O vacancy near the interface of monoclinic HfO2(001) on amorphous SiO2, interface 1, 0.2 Å deep in the monoclinic HfO2 / DFT-r2SCAN (remark: one site in one model; shallow levels aren't counted; the defect moves or rebonds away from this site) / preferred charge state with E_F at the top of the valence band of monoclinic HfO2 2 e / charge state of lowest formation energy, Fermi level at the CBM of monoclinic HfO2 -1 e